{"formula": "O-terminated TiN(111) with 1 ML O on the sites of the next N layer and H on 1/3 of the O atoms", "case": "butanethiol adsorbed, A = 0.93 nm² per cell", "xc": "r²SCAN+rVV10", "change in surface dipole moment per simulation cell upon adsorption (positive when its positive end faces outward) [e Å]": 0.01, "work function change ΔΦ on adsorption [eV]": -0.02, "zero-point vibrational energy correction to E_ads [eV]": 0.04, "harmonic adsorption entropy at 250 °C and 1 bar [J/(mol K)]": -180}
{"formula": "sixth transition state in the aqueous cleavage of the Si-N bond of Si(NH2)3-NHSi(OH)3 (a cluster model of silicon nitride) by HF with H3O⁺", "case": "3 further explicit waters, etchant at 1 mol/L, its parts already together, associative path; at this point: 2 H transfers", "xc": "ωB97M-V/SMD//B3LYP-D4", "bond order (Wiberg) of the Si–N linkage to the departing fragment": 0.46, "IAO atomic charge at the Si centre [e]": 1.77, "IAO partial charge of the leaving nitrogen atom [e]": -0.96}
{"formula": "the reaction SiH3F* → SiH2F* + H* on Ni/Si-terminated NiSi(111)", "xc": "harmonic transition-state theory on r²SCAN+rVV10//rev-vdW-DF2", "remark": "the same calculation in rev-vdW-DF2 missed its lab check on barriers; no saddle was found on the path", "log10(k_1/s⁻¹), forward step, T = 200 °C": 11.4, "log10(k_1/s⁻¹), forward step, T = 300 °C": 11.7, "log10(k_1/s⁻¹), forward step, T = 400 °C": 11.8, "log₁₀(k_−1/s⁻¹), reverse step, per site with θ = 1 for each reacting adsorbate, T = 300 °C": 0.4, "common logarithm of the reaction probability per molecule striking the surface from the gas at 300 °C": -0.7}
{"formula": "Si2N2O", "sg": "Cmc21", "case": "B on Si's site next to interstitial H, charge 0, atom: O with 1 H at 0.96 Å and 1 Si at 1.64 Å, 1.0 Å from the defect", "xc": "HSE06 ΔSCF on r²SCAN geometries", "remark": "such values missed their lab check", "O 1s binding energy shift with respect to the pristine bulk [eV]": 0.55}
{"formula": "monoclinic ZrO2, space group P21/c, doped with boron (6.25% of cation sites) and containing 1.56% compensating oxygen vacancies", "case": "σ = 0, single SQS configuration, Zr30B2O63", "xc": "HSE06", "remark": "not checked against measurements", "calculated band-gap energy (counting any defect levels) [eV]": 5.33}
{"formula": "alpha-Al2O3", "sg": "R-3c", "case": "Zn on Al's site, in its lowest form at each charge", "xc": "HSE06", "remark": "the supercell may bias an open shell's anisotropy; it may have changed its form; not checked against measurements", "formation energy change ΔE_form of the defect in charge state 0 for a +1.5% hydrostatic change in cell volume [meV]": -119, "E_form(ε_biax = +2%) − E_form(ε_biax = 0), (001) plane, q = 0 [meV]": -321}
{"formula": "a free-standing (110) film of 4 cation layers cut from tetragonal (P42/nmc) HfO2", "case": "indexed on a 3.6 × 3.6 × 5.2 Å cell, with 2 H2O taken up on each face per 26 Å² cell", "xc": "HSE06 on r²SCAN+rVV10 geometries", "remark": "this method missed its lab check; sensitive to the arrangement of H; the k-mesh can miss a band edge", "E_vac − E_VBM(bulk) averaged over both surfaces [eV]": 6.53}
{"formula": "near-interface O vacancy at Al2O3 on cation-terminated In0.5Ga0.5As(001)", "case": "2.0 Å into the amorphous Al2O3 from interface 1, the upper cation-terminated (001) face of In0.5Ga0.5As against Al2O3, total charge +1, reaction: H in the O vacancy → the vacancy + H on a nearby anion", "xc": "HSE06 + transition-state theory with a kT/h prefactor", "remark": "one path at one site in one model; the reactants have a lower arrangement; not checked against measurements", "log10 of the ZPE-corrected forward rate constant in s⁻¹ at 125 °C": 5.5, "log10 of the ZPE-corrected forward rate constant in s⁻¹ at 400 °C": 8.7}